Calculated properties

- a-InGaZnO₄ obtained at a quenching rate of 270 K ps⁻¹, Zn atom (bonded to 4 O; to 6 O without the defect; 2.03 Å from the defect) at an O vacancy (charge 0; the missing O was bonded to 2 In and 2 Zn; nearest metals In at 1.4 Å, Zn at 2.0 Å, Zn at 2.0 Å, Zn at 3.3 Å and Ga at 3.3 Å): LAK on r2SCAN geometries (remark: such values missed their lab check; a learned potential made the glass; the structure isn't a minimum in HSE06; includes a lasting rearrangement of the glass) ⁶⁷Zn quadrupolar coupling constant C_Q -9.1 MHz
- free-standing (110) slab of polar orthorhombic (Pca21) HfO₂ with 8 cation layers, polar c direction, ε∥ = +3% (biaxial), both faces bare: r2SCAN+rVV10 (remark: not checked against measurements) average bond length d_avg in cation layer 1 from the surface (mean of both sides of the slab) 2.066 Å, average bond length d_avg in cation layer 2 from the surface (mean of both sides of the slab) 2.143 Å, average bond length d_avg in cation layer 3 from the surface (mean of both sides of the slab) 2.142 Å, average bond length d_avg in cation layer 4 from the surface (mean of both sides of the slab) 2.149 Å
- amorphous SiO₂ surface bearing 4.1 OH groups per nm², reaction O-H* + Ru(EtCp)2 → O-Ru(EtCp)* + EtCpH (Ru(EtCp)2 = bis(ethylcyclopentadienyl)ruthenium) at a full inhibitor layer of pivalic acid (bound by tBuCOOH + OH* → C5H9O2* + H2O; 2.8 per nm²), less one molecule per cell,, 1.45 nm² slab cell, gas phase at 10 Pa: transition-state theory on optB88-vdW//r2SCAN+rVV10 (remark: not checked against measurements; an unconfirmed saddle; one patch of a glass that a learned potential made; the separated products may be too high; the slab has a lower form; with estimated vibrations) log10(net TOF / s⁻¹) at 150 °C, without competing reactions -17.3, log10(net TOF / s⁻¹) at 250 °C, without competing reactions -13.7, log10(net TOF / s⁻¹) at 350 °C, without competing reactions -11.3
- NH₂/NH-terminated amorphous Si₃N₄ (4.3 NH₂/nm², 4.3 NH/nm²), reaction N-H* + WF6 → N-WF5* + HF at a full inhibitor layer of acetylacetone (enol) (bound by Hacac + NH2* → C5H7O2* + NH3; 3.4 per nm²), less one molecule per cell,, 1.16 nm² slab cell, gas phase at 10 Pa: transition-state theory on r2SCAN+rVV10 (remark: not checked against measurements; from a constrained structure, not a true saddle; its edge-sharing tetrahedra may be unusually reactive; one patch of a glass that a learned potential made; the slab has a lower form; with estimated vibrations) log10(net TOF / s⁻¹) at 250 °C, without competing reactions -8.7, log10(net TOF / s⁻¹) at 400 °C, without competing reactions -6.5, log10(net TOF / s⁻¹) at 550 °C, without competing reactions -5.1
- Si(111), with one Cl on each top Si atom, after replacing 2.6 Cl per nm² by F, 1.15 nm² cell: r2SCAN+rVV10 number of broken back bonds per cell 0.0
- atomic C adsorbed on Ru(0001) precovered with 3.9 CO per nm², 1.02 nm² cell: rev-vdW-DF2 d_min(C–Ru), adsorbate C to surface Ru 1.90 Å
- Sr-doped 180° (100) domain wall (Sr on the Hf site) in the polar orthorhombic Pca2_1 phase of HfO₂, with the tetragonal pattern reversed and the polar layers in register, charge -2, defect at (0, 0, 0) of the non-polar parent's cell, one defect per 51 Å² of wall, wall moving with oxygen crossing the cation plane: r2SCAN on r2SCAN+rVV10 geometries (remark: not checked against measurements; uncorrected for its images' field, which can attract the wall) activation energy of the single wall step that crosses the defect, taken in the easier direction 0.093 eV, activation energy for the domain wall to step through the defect (harder direction) 0.353 eV, overall activation energy for the domain wall to cross the defect, easier direction 0.477 eV, ΔE_barrier for the DW to pass the defect, overall, harder direction 0.534 eV
- Cl segregated at the Σ9 (114)[11̄0] symmetric tilt grain boundary in fcc Cu, substitutional at a Cu site 0.6 Å from the GB plane, one solute per 1.08 nm²: r2SCAN meta-GGA (remark: this method missed its lab check) dopant or impurity segregation energy, bulk Cu substitutional site as zero (negative if trapped) -0.52 eV
- β-cupric selenide, r2SCAN-relaxed structure, a < b < c: HSE06 hybrid DFT average carrier speed at the Fermi level 6.16 ×10⁵ m/s
- atomic H coadsorbed with 3.9 preadsorbed CH₃C per nm² on Ir(111), surface cell area 1.03 nm²: RPBE//rev-vdW-DF2 (remark: the same calculation in rev-vdW-DF2 missed its lab check on clean surfaces) ΔE_form, H₂(g) reference -0.28 eV, ΔE_ads relative to the clean surface (positive = weaker adsorption) 0.10 eV
- gas-phase reaction MoOF4 + Si(OCH3)(OSiH3)3 → MoO(CH3O)F3 + SiF(OSiH3)3, second reactant: a molecular model of a methoxy group; surface modeled: silica: r2SCAN-D4//ωB97X-D3(BJ) (remark: not checked against measurements) enthalpy barrier at 298 K with respect to the free reactants on the singlet potential energy surface -3.2 kJ/mol
- gas-phase reaction Zr(MeCp)2Me(OMe) + NH3 → Zr(MeCp)Me(NH2)(OMe) + MeCpH: CCSD(T)//PBE0-D3(BJ) (remark: not checked against measurements; the barrier from the reactants' complex may be much higher) ΔH^‡ at 298 K for one step, referenced to isolated reactants 147.2 kJ/mol
- nickel monosilicide (Pnma), iron-for-silicon substitution: r2SCAN meta-GGA (remark: not checked against measurements) defect formation energy of dissolved Fe, chemical potentials fixed by bulk Fe and bulk Si 1.54 eV
- the aqueous equilibrium [CrO2Cl(OH)] + Cl⁻ + H2O + H⁺ ⇌ [CrO2Cl2(H2O)2]: r2SCAN-D4/SMD//B3LYP-D4 with no outer waters and a literature proton hydration energy (remark: not checked against measurements, and ωB97M-V/SMD's mean absolute error on binding constants is 8.1 log units) log10 equilibrium constant (25 °C) -3.4
- bare NiAl(110), C atom (bonded to 3 H and N) of intact adsorbed MeNH2, coverage 1.08 per nm²: PBEsol ΔSCF on r2SCAN+rVV10 geometries (remark: its lab check passed, but had no case like this) BE(C 1s) relative to the Fermi edge with single-line experimental calibration 286.18 eV
- an In dangling bond (backed by two As and one O) near the interface of HfO2 on In-terminated InAs(001), 0.3 Å into the InAs from interface 1, the upper cation-terminated (001) face of InAs against HfO2, total charge 0, reaction: In• + HF → In-F + H: LC-ωPBE + transition-state theory with a kT/h prefactor (remark: one path at one site in one model; the released atom ends up bonded, not free; not checked against measurements) log10 of the backward rate constant in s⁻¹, including ZPE correction, at 125 °C 1.5, log10 of the backward rate constant in s⁻¹, including ZPE correction, at 400 °C 6.4
- the gas-phase dissociative electron attachment e⁻ + Zr(NMe2)(OH)3 → Zr(OH)3 + NMe2⁻: r2SCAN-D4//ωB97X-D3(BJ) (remark: not checked against measurements) thermochemical threshold at 0 K 3.06 eV
- K₄P₃ (Cmcm), r2SCAN-relaxed structure, a < b < c: HSE06 hybrid DFT (remark: without dispersion, so weakly bound layers or chains may lie too far apart) Sharvin conductance per unit area through the (001) plane 0.0512 ×10¹⁵ S/m², Sharvin conductance per unit area through the (100) plane 0.184 ×10¹⁵ S/m², Sharvin conductance per unit area through the (010) plane 0.0186 ×10¹⁵ S/m², Sharvin conductance per unit area through the (110) plane 0.168 ×10¹⁵ S/m², Sharvin conductance per unit area through the (101) plane 0.174 ×10¹⁵ S/m², Sharvin conductance per unit area through the (011) plane 0.0333 ×10¹⁵ S/m²
- rhodium monosilicide (Pnma), isolated [010] nanowire with a diameter of 0.75 nm, made, 10 atoms/cell, cell formula Rh₅Si₅, 300 K, I ∥ wire axis: RPBE on rescaled r2SCAN geometries (remark: not checked against measurements; functionals differ widely on its moments; its moments gain little, and may vanish with more k-points) ballistic conductance G with a rigid -0.2 eV shift of the Fermi level 2.88 G₀, ballistic conductance G with a rigid -0.1 eV shift of the Fermi level 2.73 G₀, ballistic conductance G with a rigid +0.1 eV shift of the Fermi level 3.72 G₀, ballistic conductance G with a rigid +0.2 eV shift of the Fermi level 3.79 G₀
- Ti2Ni-type RhHf₂, cell and coordinates from the r²SCAN meta-GGA: HSE06 hybrid DFT average carrier speed at the Fermi level 2.89 ×10⁵ m/s
- Sb substituting for Si at the coincidence interface of tetragonal MoSi2(110) with β-Si3N4(0001), substituting for Si 1.0 Å from the interface plane, one solute atom per 0.53 nm², matched at 3:1 surface cells, rotated by 29.9°, Si₃N₄ strained by 3.1% and 2.8%: r2SCAN meta-GGA (remark: not checked against measurements; an idealized interface, with no sites tried inside the Si3N4) energy change on moving the solute from a substitutional site in bulk MoSi₂ to the segregation site -0.65 eV
- SrTiO₃ in the perovskite structure with 1 Al and 1 F substituting for Ti and O, respectively, per 8 f.u., lowest-energy config. found, stress = 0, SG P1, pseudocubic a ≤ b ≤ c, single domain, 0 K, const. strain: DFT-LDA (remark: the same calculation in r2SCAN+rVV10 missed its lab check; the cell is polar, so this may be a frozen ferroelectric's response; omits the quantum motion that keeps real SrTiO3 non-polar) large-signal εr (E ∥ a, ±1 MV/cm) 114, field-induced polarization along a at 1 MV/cm (stiffer sense) 9.64 μC cm⁻², ESD at 1 MV/cm along a (stiffer bias polarity) 4.29 J/cm³, P_ind at 1 MV/cm along the more polarizable of +a and −a 10.44 μC cm⁻², energy storage density at 1 MV/cm along the a axis, in the softer sense 4.64 J/cm³
- dissociation step *Mo(PF₂)₂(PF₃)₂ → *Mo(PF₂)₂(PF₃) + *PF₃ on the (110) facet of Mo: rev-vdW-DF2 (remark: this method missed its lab check; only an estimate, as no saddle converged) forward barrier Ea,fwd, referenced to the adsorbed reactant 0.59 eV
- interstitial O in a stack of amorphous SiO2 between Mo(110) electrodes with 1.8 more O per nm², 1.4 Å from the electrode's outer plane at interface 2, 8.9×10¹³ per cm²: r2SCAN meta-GGA (remark: one site in one model) Bader charge transfer from defect to electrode, in electrons gained by the electrode 0.21, length of the shortest bond formed by the O atom, with Si 1.62 Å, Bader charge of the O atom -1.51 e
- amorphous phase of In-Ga-Zn-O with 1:1:4 cation stoichiometry, O atom (bonded to 1 Ga and 2 Zn; to 1 In, 1 Ga and 1 Zn without the defect; 3.57 Å from the defect) at interstitial H (charge +1; as a hydroxyl; nearest metals In at 2.5 Å, Zn at 2.5 Å, Zn at 2.5 Å, Zn at 2.7 Å and In at 2.8 Å): r2SCAN meta-GGA (remark: not checked against measurements; a learned potential made the glass; includes a lasting rearrangement of the glass; without the cell's charged background, about 0.2 eV higher per unit of positive charge; with the core hole its sign may differ) O 1s binding energy shift in the initial-state approximation, relative to the O mean in the pristine film 0.47 eV, change in the atom's initial-state O 1s binding energy on introducing the defect 0.65 eV
- (110)-oriented W with a (2×1) superstructure of O in threefold hollows (one O per two surface W atoms), reaction BuSH → SBu* + H* (by S-H scission, with the H going to the surface's O; BuSH = butanethiol), 1.13 nm² slab cell, gas phase at 10 Pa: transition-state theory on r2SCAN+rVV10 (remark: this method missed its lab check on sticking probabilities; the product can fall back, so it assumes a further step that takes 1 s; with estimated vibrations) log10(net TOF / s⁻¹) at 150 °C, without competing reactions 3.1, log10(net TOF / s⁻¹) at 250 °C, without competing reactions 1.4, log10(net TOF / s⁻¹) at 350 °C, without competing reactions -1.0, log10(net TOF / s⁻¹) at 450 °C, without competing reactions -2.7
- pseudomorphic Rh on W(100): r2SCAN+rVV10 ε∥ vs. own fcc (100) (+ tensile, − compressive) 18.0 %, biaxial misfit strain relative to bcc (100) at equal atomic volume (tensile positive) 5.2 %
- SiO2 on Si(001) (model 2), Si atom (bonded to 4 Si at 2.33 to 2.36 Å; 2.6 Å from the defect's centre; 6.5 Å into the Si from the interface) at interstitial H (charge -1; 9.1 Å into the Si from the interface) in a stack: PBEsol ΔSCF on HSE06 geometries (remark: atoms' shifts narrowly missed their lab check; one small model of the interface; the frozen core made Si's shifts 12% too large in test molecules) Si 2p XPS chemical shift from the mean binding energy inside the defect-free silicon -0.47 eV, initial-state component of the Si 2p binding-energy shift, referenced to the average peak position inside the pristine silicon -0.44 eV, final-state relaxation part of the Si 2p chemical shift vs. the average line inside defect-free silicon -0.03 eV
- Σ3 (111̄)_1/(1̄1̄5)_2 ATGB (rotation axis [11̄0]) in diamond-cubic C: r2SCAN meta-GGA (remark: not checked against measurements; a lower structure may exist; the boundary was relaxed in a higher electronic state) grain boundary energy 3.313 J m⁻², volume expansion per unit grain boundary area 0.29 Å
- α-aluminium oxide (R3̄c), defect pair of a carbon-for-oxygen substitution and a hydrogen interstitial, charge 0, spin 1/2, about C1 symmetry, nucleus: O with 4 Al at 1.86 to 1.99 Å, 2.72 Å from the atom with the most spin: HSE06 hybrid DFT isotropic ¹⁷O hyperfine constant A_iso -13.2 MHz, A_dip(¹⁷O) (A∥ = A_iso + 2A_dip) -5.92 MHz, quadrupolar coupling constant χ of oxygen-17 2.50 MHz, quadrupolar asymmetry parameter ηQ 0.30, site spin magnetisation (Voronoi-cell integration) 0.035 electrons, s contribution to the site's PAW-sphere spin magnetisation 0.002 electrons
- amorphous ternary oxide containing indium and zinc in a mole ratio of 1 to 5, Zn atom (bonded to 4 O; 3.62 Å from the defect) at an O vacancy holding one H (charge -1; as H on metal; the missing O was bonded to 3 In; nearest metals In at 2.1 Å, In at 2.1 Å, In at 2.3 Å, In at 3.5 Å and Zn at 3.5 Å): r2SCAN meta-GGA (remark: not checked against measurements; a learned potential made the glass; it may ionize in a larger cell; metals trap two of the electrons, and in HSE06 such forms are almost never as stable as charge +1; without the cell's charged background, about 0.2 eV higher per unit of positive charge; with the core hole its sign may differ) Zn 1s binding energy shift in the initial-state approximation, relative to the Zn mean in the pristine film 0.11 eV, change in the atom's initial-state Zn 1s binding energy on introducing the defect 0.00 eV
- gas-phase dissociative electron attachment e⁻ + BH2(OtBu) → BH(OtBu)⁻ + H: ωB97M-V//ωB97X-D3(BJ) (remark: not checked against measurements) thermochemical threshold at 0 K 4.35 eV